According to SCAN, Pb_{Mg} in MgGa3 (P63/mmc, No. 194) (substitution level 1/6) has a DOS within ~0.4 eV of E_F of 0.399 states/eV per atom.
At the DFT (PBEsol) level, V_{N} (q = 0) in InAlNSb (P3m1, No. 156) (vs. pure elements, 36 atoms/cell) shows a formation energy of 0.2 eV.